SiH2 adsorbed on the (111) facet of CoSi2 with Si as the terminating layer by rev-vdW-DF2 => nearest surface Co distance from adsorbate Si 2.29 Å, nearest-neighbour distance from adsorbate Si to surface Si 2.37 Å, Si–H bond length in the adsorbate 1.50 Å
c-CH(Si)CHCHCHCH on CoSi(100) with mixed Co/Si termination by rev-vdW-DF2 => nearest surface Co distance from adsorbate Si 2.31 Å, nearest-neighbour distance from adsorbate Si to surface Si 2.46 Å, nearest surface Co distance from adsorbate C 2.02 Å, nearest surface Si distance from adsorbate C 1.97 Å, Si–C bond length in the adsorbate 1.95 Å, maximum C–C bond distance in the adsorbate 1.55 Å
SiH2(NHtBu)2 adsorbed on bare Co(0001), coverage 0.68 per nm², intact by vdW-DF2 (remark: at best metastable, as a reacted form is lower in r2SCAN+rVV10) => minimum Si-Co distance between adsorbate Si and surface Co 2.34 Å